## Ca4Al3GaAs4O4 (space group #1)
r2SCAN results
electron band mass: 0.74 m₀

## ZrSi2C3 (space group #44)
mBJ results
electron band mass: 0.44 m₀